crystal  space group  system  theory  remark  calculated bandgap [eV]
ZrAl2N  Cmmm  in the unit cell of ZrTi2N  HSE06 hybrid DFT  -  0.00
Tl2Mn3Se4  Fmmm  -  r2SCAN meta-GGA  not the ground state  0.00
Ba2TlO3F  P4/nmm  -  HSE06 hybrid DFT  -  1.16
CaInI3  R3m  -  HSE06 hybrid DFT  -  4.18
C8H7NSe2  P21  -  rVV10  -  0.83
Mo3Cr2C2N3  I4mm  -  HSE06 hybrid DFT  doubtful  0.00
Ca4Sn2S3O5  Pm  +1% (001) biaxial strain, out-of-plane dimension fixed  HSE06 hybrid DFT  -  1.86
Mg3CuN  Pm-3m  -  DFT-LDA  -  0.00